| Crystal | Symmetry | System | Theory | Remark | Result |
|---|---|---|---|---|---|
| ZnAuSrSi2 | I-4m2 | - | DFT-PBEsol | - | density of states within about 0.2 eV of the Fermi level 0.225 states/eV per atom; shear modulus (Hill average) 51.11 GPa; Young's modulus (Hill average) 128.4 GPa; elastic constant C11 154.3 GPa; elastic constant C12 34.10 GPa; elastic constant C13 63.06 GPa |
| Mo5NbTaP7 | P3m1 | - | optB88-vdW | - | density of states within about 0.4 eV of the Fermi level 0.435 states/eV per atom |
| Pb2BaI6 | R-3m | neutral Ba vacancy (V_Ba), 36-atom supercell | HSE06+D3(BJ) | - | computed widest gap near the Fermi level 2.524 eV; computed gap between filled and empty levels 0.000 eV; net spin moment of the cell 2 μB; largest spin moment on one atom 0.273 μB |
| In8GaBi2 | Immm | - | DFT-r2SCAN | - | volume 28 Å³/atom |
| Rb2GeClBr3 | Immm | - | PET-OMat-S (machine-learned potential) | without LO-TO splitting | highest zone-center phonon frequency 119 cm-1 |
| CsKAc2Cl8 | Imma | - | DFT-PBEsol | - | energy of mixing from KAcCl4 and CsAcCl4 in the Fd-3m structure -1.009 meV/atom |
| Co3Ni | R-3m | - | DFT-HSE06 | - | net magnetic moment 1.6 μB/atom |
| Zn6Pt3Ba2 | P31m | neutral Zn vacancy (V_Zn) (8-fold site), 33-atom supercell, referenced to the pure elements | DFT-r2SCAN | doubtful | formation energy 0.7 eV |
| Ca2LaZn3 | P4/mmm | (101) surface, 10.3 Å film | WC | - | work function 2.1 eV |
| IrBaAs2 (001) surface | Cmcm | 4.5 Å thick film | HSEsol | doubtful: it includes the strain energy of another functional's geometry | surface energy 0.7 J/m2 |
| Sn2CdPb3S6 | P-1 | neutral Cd on the Sn site (Cd_Sn), 36-atom supercell, referenced to the pure elements | SG4 | doubtful: it includes the strain energy of another functional's geometry | formation energy 0.0 eV |
| GaIn2BP4 | Pm | neutral interstitial Li (Li_i), 32-atom supercell | DFT-PBEsol | - | computed gap between filled and empty levels 0.000 eV |